At the r²SCAN level, an N dangling bond bonded to two Si, close to the interface of Si₃N₄ on polar Al₀.₂₅Ga₀.₇₅N faces (3.3 Å into the amorphous Si3N4 from interface 1, the metal face, (0001), of Al0.25Ga0.75N against Si3N4, total charge 0, reaction: N-H + H′2 → N-H′ + HH′) (remark: one path at one site in one model; not checked against measurements) shows an initial-state energy EIS referenced to the isolated neutral passivated dangling bond and H₂(g) of 0.46 eV, a ΔETS relative to a lone neutral passivated DB and H₂ gas of 2.29 eV and a final-state energy relative to the isolated neutral passivated site and gas-phase H₂ of 0.46 eV.